{"compound": "TaMn2Ga5", "space_group": "I4/mmm", "method": "DFT-r2SCAN", "absorption cross section per particle volume (C_abs/V) for a small sphere immersed in water, 400 to 700 nm [μm²/μm³]": 11, "absorption cross section per particle volume (C_abs/V) for a small sphere immersed in water, 700 to 1350 nm [μm²/μm³]": 4.2}
{"compound": "YMg2Co", "space_group": "Cmcm", "method": "DFT-r2SCAN", "average volume of yttrium atoms by Bader partitioning [Å3]": 19.7, "average volume of magnesium atoms by Bader partitioning [Å3]": 11.7, "average volume of cobalt atoms by Bader partitioning [Å3]": 41.3}
{"compound": "KNaTeO4", "space_group": "P21/m", "method": "DFT-r2SCAN", "electron effective mass m* [mₑ]": 0.67}
{"compound": "Y5HfIr6", "space_group": "Cmmm", "method": "DFT-r2SCAN", "imaginary part of the dielectric constant due to interband transitions at 3 eV": 8.4, "imaginary part of the dielectric constant due to interband transitions at 5 eV": 13}
{"compound": "Ra2SrReO6", "space_group": "R-3", "method": "DFT-r2SCAN", "saturation magnetic polarisation J_s [T]": 0.072}
{"compound": "Pb3VBr8", "space_group": "R-3m", "method": "r2SCAN+U+rVV10", "V–Br nearest-neighbor distance [Å]": 2.70, "Pb–Br nearest-neighbor distance [Å]": 3.00}
{"compound": "SrCuZn3", "space_group": "Cmcm", "method": "DFT-r2SCAN", "PDOS(E_F) of strontium 4d orbitals per eV per atom of Sr": 0.94, "PDOS(E_F) of copper 3d orbitals per eV per atom of Cu": 0.074, "PDOS(E_F) of zinc 3d orbitals per eV per atom of Zn": 0.007}
{"compound": "Sr3MgNb2O9 (strontium magnesium niobate)", "space_group": "P-3m1", "method": "DFT-HSE06", "calculated min. direct gap [eV]": 4.50, "calculated band gap including spin-orbit coupling [eV]": 4.24}
{"compound": "Sr2Rh4PtB4", "space_group": "Fmmm", "method": "DFT-r2SCAN", "absorption cross section per particle volume (C_abs/V) for a small sphere immersed in water, 400 to 700 nm [μm²/μm³]": 20, "absorption cross section per particle volume (C_abs/V) for a small sphere immersed in water, 700 to 1350 nm [μm²/μm³]": 3.6}
{"compound": "TaRhAu2", "space_group": "Pmma", "method": "DFT-r2SCAN", "absorption cross section per particle volume (C_abs/V) for a small sphere immersed in water, 400 to 700 nm [μm²/μm³]": 11, "absorption cross section per particle volume (C_abs/V) for a small sphere immersed in water, 700 to 1350 nm [μm²/μm³]": 4.4}
{"compound": "Zr2VMn3", "space_group": "P63/mmc", "method": "DFT-r2SCAN", "remark": "metallic, and in good metals electrons carry most of the heat", "ratio of bulk to shear moduli (K/G)": 1.25, "longitudinal elastic wave velocity (v_l) [km s⁻¹]": 4.92, "shear sound velocity [km s⁻¹]": 3.06, "Debye velocity [km s⁻¹]": 3.37, "Θ_D [K]": 394, "minimum lattice thermal conductivity κ_min [W/(m·K)]": 0.95}
{"compound": "KNiAl2(PO4)3·2H2O", "space_group": "C2/c", "method": "r2SCAN+U", "zz component of the K electric-field-gradient tensor in its principal axis system [×10²¹ V/m²]": 1.89, "EFG asymmetry parameter η at the K site": 0.34, "magnitude of C_Q(K) [MHz]": 2.76, "highest pure quadrupole resonance frequency of potassium [MHz]": 1.41, "zz component of the Ni electric-field-gradient tensor in its principal axis system [×10²¹ V/m²]": -0.80, "EFG asymmetry parameter η at the Ni site": 0.88}